PBE0-D3(BJ)//ωB97X-D3(BJ) run on TeO + Cl⁻ channel of DEA to gaseous TeOCl (remark: not checked against measurements) finished: 0 K thermochemical limit for the reaction = -0.92 eV
transition-state theory on r2SCAN+rVV10 run on bare W(110) slab, reaction Mo(MeCp)(CO)2(NO) → O* + C8H7MoNO2* (Mo(MeCp)(CO)2(NO) = dicarbonyl(methylcyclopentadienyl)(nitrosyl)molybdenum) at a full inhibitor layer of (dimethylamino)trimethylsilane (bound by SiMe3(NMe2) → SiC5H14N* + ½ H2; 2.0 per nm²), supercell area 1.48 nm², p_gas = 10 Pa (remark: not checked against measurements; from a constrained structure, not a true saddle; the inhibitors move aside, over an unknown barrier; the top may be a constrained point on the way into the layer; with estimated vibrations) finished: log10 of the net rate per site in s⁻¹ at 150 °C, ignoring competing reactions = -3.0, log10 of the net rate per site in s⁻¹ at 250 °C, ignoring competing reactions = -3.4, log10 of the net rate per site in s⁻¹ at 350 °C, ignoring competing reactions = -3.5
HSE06 hybrid DFT run on 2H-MoTe₂ (P6₃/mmc), Fᵢ (remark: a lower state may be missing; this method missed its lab check) finished: (−1/+1) CTL above the VBM = 0.21 eV, (−1/+1) CTL below the CBM = 1.00 eV
r2SCAN meta-GGA run on amorphous 2:1:1 indium-gallium-zinc oxide, Zn atom (bonded to 5 O; 2.62 Å from the defect) at an O vacancy holding one H (charge +1; as H on metal; the missing O was bonded to 2 In and 1 Ga; nearest metals In at 2.1 Å, In at 2.4 Å, Zn at 2.6 Å, Ga at 2.7 Å and Zn at 3.1 Å) (remark: such values missed their lab check; a learned potential made the glass) finished: QCC C_Q for Zn-67 = 2.1 MHz, asymmetry parameter η of the electric field gradient tensor = 0.84
r2SCAN+rVV10 run on wurtzite AlN with Sc on 8.33% of the cation sites, (0001) film at 0% biaxial strain, one quasi-random Al44Sc4N48 cell, single domain (remark: not checked against measurements) finished: piezoelectric coefficient e33 = 1.75 C m⁻², piezoelectric coefficient e31 = -0.64 C m⁻², piezoelectric coefficient e15 = -0.30 C m⁻², effective thin-film piezoelectric coefficient e31,f = -1.27 C m⁻²
ωB97M-V//ωB97X-D3(BJ) run on gaseous Ni(PF3)4, name: tetrakis(trifluorophosphine)nickel finished: cation relaxation energy (E_relaxed − E_neutral geometry) = -1.08 eV
rev-vdW-DF2//r2SCAN+rVV10 run on bare Ru(0001) slab, reaction [C2H5O]* + Hf(OtBu)4 → OtBu* + [C2H5O]Hf(OtBu)3 (Hf(OtBu)4 = tetrakis(tert-butoxo)hafnium) at a full inhibitor layer of ethanol (bound by EtOH → C2H5O* + ½ H2; 5.7 per nm²), less one molecule per cell,, 1.57 nm² surface unit cell (remark: not checked against measurements; an unconfirmed saddle) finished: TS energy relative to separated reactants = 1.52 eV, barrier height measured from the adsorbed state = 2.27 eV
ωB97M-V/SMD//B3LYP-D4 with 12 explicit outer waters run on aqueous equilibrium [In(SO4)(H2O)5]⁺ + SO4²⁻ ⇌ [In(SO4)2(H2O)4]⁻ + H2O, ligand, in any protonation state: sulfate (remark: this method missed its lab check; the method's mean absolute error on like measurements is 1.8 log units) finished: log K for binding at 25 °C = 0.5, Δ_rG° at 25 °C = -2.8 kJ mol⁻¹
rev-vdW-DF2 run on α-quartz SiO₂(0001) surface with a geminal silanol density of 9.7 nm⁻², ordered monolayer of the aminosilane C22H49NSi (O-H* + R-SiMe2(NMe2) → O-SiMe2R* + HNMe2, R = octadecyl), 3.25 molecules/nm², 2 per cell finished: count of tail torsion angles in the gauche state = 0 per cell, mean molecule–substrate bond count = 1 per molecule, average distance from the adsorbate's Si to the surface O atoms it is bonded to = 1.69 Å
detailed balance with unit sticking on optB88-vdW//rev-vdW-DF2 run on C2H2 adsorbed on Si-terminated C49-TiSi2(021) (axes a < c < b) (remark: the same calculation in rev-vdW-DF2 missed its lab check on binding energies) finished: log10 of the thermal desorption rate constant k_des in s⁻¹ at 200 °C = -6.9, log10 of the thermal desorption rate constant k_des in s⁻¹ at 300 °C = -2.7, log10 of the thermal desorption rate constant k_des in s⁻¹ at 400 °C = 0.2
GGA-PBEsol run on hydroxylated α-Al2O3(0001), with 15.3 bridging OH per nm², band of the bend of OH bonded to two Al (mixed with the symmetric N-C stretch of CH3 bonded to N; rock of CH3 bonded to N; the higher in wavenumber of 2 such; 2 modes per cell) at the reacting site after the step O-H* + SiMe2(NMe2)2 → O-SiMe2(NMe2)* + HNMe2, 1.4 nm² cell (remark: not checked against measurements; the product may have lower forms) finished: I_IR per cell (E ⊥ surface) = 25 km/mol
r2SCAN+rVV10 run on CHF₃ adsorption on Si(100)-2×1 with a single Cl on each atom of every dimer, non-dissociative adsorption, θ = 0.85 nm⁻² (remark: not checked against measurements) finished: adsorption energy E_ads (negative = exothermic) = -0.20 eV
ωB97X-D3(BJ) run on gaseous SiEtF⁻, doublet, anion of: ethylfluorosilicon finished: ZPE correction = 1.806 eV
binary-encounter-Bethe (BEB) theory on Hartree-Fock orbitals with an ωB97M-V threshold run on gaseous BCl2(OH2), name: aquadichloroboron (remark: not checked against measurements) finished: rate coefficient for ionization by electron impact (Maxwell–Boltzmann distribution, k_BT_e = 2 eV) = 5.3e-16 m³/s, rate coefficient for ionization by electron impact (Maxwell–Boltzmann distribution, k_BT_e = 3 eV) = 3.1e-15 m³/s, rate coefficient for ionization by electron impact (Maxwell–Boltzmann distribution, k_BT_e = 5 eV) = 1.7e-14 m³/s, rate coefficient for ionization by electron impact (Maxwell–Boltzmann distribution, k_BT_e = 10 eV) = 7.8e-14 m³/s
ωB97M-V//ωB97X-D3(BJ) run on the gas-phase dissociative ionization e⁻ + MoMeF → MoMe⁺ + F + 2 e⁻ (remark: not checked against measurements) finished: 0 K thermochemical limit for the reaction = 12.38 eV
RPBE ΔSCF on r2SCAN+rVV10 geometries run on Ir(111) (clean surface), N atom (bonded to 2 C and Zr; one of 2 alike) of intact adsorbed Zr(NMe2)4, surface concentration Γ = 0.98 nm⁻² (remark: its lab check passed, but had no case like this) finished: nitrogen 1s electron binding energy below the Fermi level after calibration against a single experimental peak = 397.41 eV